We ran Hartree-Fock on ZnTe [#136] and found that its median optical transition energy is 11.49 eV. We ran hybrid DFT (HSE06) on CsInBiH [#156] and found that its median optical transition energy is 3.385 eV. We ran DFT (PBEsol) on Sc2S3 [#70] and found that its median optical transition energy is 4.060 eV. We ran DFT (PBEsol) on Ta2O5 [#12] (at 6 GPa) and found that its median optical transition energy is 6.542 eV.